{"compound": "La₂Pt₄Zn₃Ag", "space_group": "#21", "method": "r²SCAN+D3(BJ)", "density of states within about 0.4 eV of the Fermi level [states/eV per atom]": 0.407, "energy of mixing from LaPt2Zn2 and LaPt2Ag2 in the I4/mmm structure [meV/atom]": 8.108}
{"compound": "Ti₃Ta₃C₂N₄", "space_group": "#156", "method": "r2SCAN", "density of states within about 0.4 eV of the Fermi level [states/eV per atom]": 0.356}
{"compound": "TiZn", "space_group": "#65", "method": "r2SCAN", "density of states within about 0.4 eV of the Fermi level [states/eV per atom]": 0.631, "resistivity times mean free path, ρλ (mean over directions) [10⁻¹⁶ Ω m²]": 45.81}
{"compound": "TiTaS", "space_group": "#129", "method": "rVV10", "density of states within about 0.4 eV of the Fermi level [states/eV per atom]": 0.583, "highest zone-centre vibration of the computed cell [cm⁻¹]": 342.1}